Simulation summary

Calculations on a (101)-oriented Ta4FePt surface (space group P4/mcc, No. 124) (d_slab = 7.9 Å) with r2SCAN meta-GGA yield a mean distance to the nearest neighbour of 2.485 Å, a distance between the film's outermost nuclei of 6.438 Å and a shortest distance between two atoms of 2.306 Å.
Calculations on the (101) surface of Ti4Ru5Al (space group P4/mmm) (6.0 Å film) with r2SCAN meta-GGA yield a mean distance to the nearest neighbour of 2.437 Å, a distance between the film's outermost nuclei of 5.116 Å and a shortest distance between two atoms of 2.382 Å.
Calculations on a (101)-oriented Ba2TmCu3O6 surface (space group P4/mmm, No. 123) (d_slab = 7.3 Å) with DFT (PBEsol) yield a mean distance to the nearest neighbour of 2.009 Å, a distance between the film's outermost nuclei of 5.928 Å and a shortest distance between two atoms of 1.773 Å.
Calculations on the (110) surface of HfZr2C3 (space group I4/mmm) (9.3 Å film) with r2SCAN meta-GGA yield a mean distance to the nearest neighbour of 2.289 Å, a distance between the film's outermost nuclei of 7.003 Å and a shortest distance between two atoms of 2.224 Å.
Calculations on a (100)-oriented Hf3CSb surface (space group Cmcm, No. 63) (d_slab = 5.2 Å) with r2SCAN meta-GGA yield a mean distance to the nearest neighbour of 2.356 Å, a distance between the film's outermost nuclei of 4.294 Å and a shortest distance between two atoms of 2.161 Å.
With HSE06 hybrid DFT, we obtain for the (11-20) surface of KBiS2 (space group P-3m1) (8.1 Å film) a mean distance to the nearest neighbour of 2.712 Å, a distance between the film's outermost nuclei of 6.566 Å and a shortest distance between two atoms of 2.540 Å.
With r2SCAN meta-GGA, we obtain for the (001) surface of Au5Zn2Al2 (space group C2/m) (10.4 Å film) a mean distance to the nearest neighbour of 2.578 Å, a distance between the film's outermost nuclei of 8.399 Å and a shortest distance between two atoms of 2.505 Å.
With DFT (PBEsol), we obtain for a (11-20) film of LaIrAs2 (about 10 Å thick (on the ordered crystal's own axes), with Y for the outermost La) a mean distance to the nearest neighbour of 2.578 Å, a height between the outermost atoms of 8.407 Å and a distance from a replaced site to the nearest atom of the rest of the film of 2.817 Å.
Calculations on a (101)-oriented HfTa5Mo4 surface (space group P4/mmm, No. 123) (d_slab = 12.6 Å) with r2SCAN meta-GGA yield a mean distance to the nearest neighbour of 2.702 Å, a distance between the film's outermost nuclei of 11.78 Å and a shortest distance between two atoms of 2.526 Å.
Calculations on the (110) surface of CoPtNi2 (space group P4mm) (5.5 Å film) with DFT (PBEsol) yield a mean distance to the nearest neighbour of 2.419 Å, a distance between the film's outermost nuclei of 3.813 Å and a shortest distance between two atoms of 2.347 Å.
Calculations on the (010) surface of Ir3Zn2Ga (space group Cmmm) (19.1 Å film) with r2SCAN meta-GGA yield a mean distance to the nearest neighbour of 2.583 Å, a distance between the film's outermost nuclei of 17.29 Å and a shortest distance between two atoms of 2.550 Å.
Calculations on a (110)-oriented Ta2MoMn surface (space group P4/mmm, No. 123) (d_slab = 11.0 Å) with r2SCAN meta-GGA yield a mean distance to the nearest neighbour of 2.625 Å, a distance between the film's outermost nuclei of 9.011 Å and a shortest distance between two atoms of 2.506 Å.
With DFT (PBEsol), we obtain for the (100) surface of TeSe (space group P212121) (9.5 Å film) a mean distance to the nearest neighbour of 2.565 Å, a distance between the film's outermost nuclei of 7.631 Å and a shortest distance between two atoms of 2.358 Å.
Calculations on a (100)-oriented V2WCr3 surface (space group Cmmm, No. 65) (d_slab = 8.3 Å) with r2SCAN meta-GGA yield a mean distance to the nearest neighbour of 2.487 Å, a distance between the film's outermost nuclei of 6.219 Å and a shortest distance between two atoms of 2.474 Å.
Calculations on a (10-10)-oriented TiNbFe4 surface (space group P-3m1, No. 164) (d_slab = 4.0 Å) with DFT (PBEsol) (remark: doubtful) yield a mean distance to the nearest neighbour of 2.409 Å, a distance between the film's outermost nuclei of 2.797 Å and a shortest distance between two atoms of 2.279 Å.
With r2SCAN meta-GGA, we obtain for the (100) surface of CaGa3Al (space group I4mm) (6.5 Å film) a mean distance to the nearest neighbour of 2.726 Å, a distance between the film's outermost nuclei of 4.702 Å and a shortest distance between two atoms of 2.583 Å.
Calculations on a (110)-oriented Hf2Zr3C2N3 surface (space group I4/mmm, No. 139) (d_slab = 4.6 Å) with r2SCAN meta-GGA yield a mean distance to the nearest neighbour of 2.214 Å, a distance between the film's outermost nuclei of 2.351 Å and a shortest distance between two atoms of 2.191 Å.
Calculations on a (100)-oriented PuIr2Si2 surface (space group P4/nmm, No. 129) (d_slab = 6.1 Å) with DFT (PBEsol) (remark: not the ground state) yield a mean distance to the nearest neighbour of 2.496 Å, a distance between the film's outermost nuclei of 4.296 Å and a shortest distance between two atoms of 2.332 Å.
With r2SCAN meta-GGA, we obtain for the (001) surface of Ti2VGe6 (space group C222) (20.0 Å film) a mean distance to the nearest neighbour of 2.602 Å, a distance between the film's outermost nuclei of 17.96 Å and a shortest distance between two atoms of 2.577 Å.
With r2SCAN meta-GGA, we obtain for the (110) surface of Nb5W3 (space group P4/mmm) (9.1 Å film) a mean distance to the nearest neighbour of 2.708 Å, a distance between the film's outermost nuclei of 6.805 Å and a shortest distance between two atoms of 2.688 Å.
Calculations on a (001)-oriented Ag2Al surface (space group C2/c, No. 15) (d_slab = 9.2 Å) with r2SCAN meta-GGA yield a mean distance to the nearest neighbour of 2.795 Å, a distance between the film's outermost nuclei of 7.114 Å and a shortest distance between two atoms of 2.786 Å.
With r2SCAN meta-GGA, we obtain for a (100)-oriented LaRhNiSi2 surface (space group P4/nmm, No. 129) (d_slab = 8.2 Å) a mean distance to the nearest neighbour of 2.499 Å, a distance between the film's outermost nuclei of 6.255 Å and a shortest distance between two atoms of 2.301 Å.
With DFT (PBEsol), we obtain for the (11-20) surface of Sc4C2F (space group R-3m) (6.6 Å film) a mean distance to the nearest neighbour of 2.136 Å, a distance between the film's outermost nuclei of 4.787 Å and a shortest distance between two atoms of 2.082 Å.
Calculations on a (11-20)-oriented Al2BP2As surface (space group P3m1, No. 156) (d_slab = 5.5 Å) with r2SCAN meta-GGA yield a mean distance to the nearest neighbour of 2.155 Å, a distance between the film's outermost nuclei of 4.280 Å and a shortest distance between two atoms of 1.905 Å.